{"formula": "model 2 of the a-SiO2/a-InGaZnO4 interface with a nearby O vacancy and added H", "case": "0.4 Å into the a-SiO2 from interface 1", "xc": "r2SCAN meta-GGA", "remark": "one site in one model; includes a wider rearrangement of the stack; the passivant doesn't stay bonded at the defect; an unsure charge correction; its depth differs with its charge; not checked against measurements", "binding energy (positive if bound) relative to interstitial H 5.0 Å into the amorphous SiO2 (Fermi level at the VBM of amorphous InGaZnO4) [eV]": 1.58}